Computed values

Task: estimate the r2SCAN result for Zr$_{5}$Ta (Cm, No. 8).
Answer: absorption cross section per unit volume of a small sphere in water from 400 to 700 nm 14 μm²/μm³ and absorption cross section per unit volume of a small sphere in water from 700 to 1350 nm 4.5 μm²/μm³